DFT results

According to PBEsol on rescaled r2SCAN geometries, the Al-Cl pair (Al on Ru's site and Cl off-centre on a vacant Ru site) in Ru [P63/mmc] (96-site supercell, 2.88 Å apart, on lattice sites 2.71 Å apart, sharing 1 host neighbour, Cl beside 3 Ru) (remark: the same calculation in r2SCAN missed its lab check on indium's pairs in Cu and Ag; may include binding to the vacancy beside Cl; the interaction reaches far, so further shells and periodic images may matter) has a binding energy (positive if they attract) of 0.165 eV.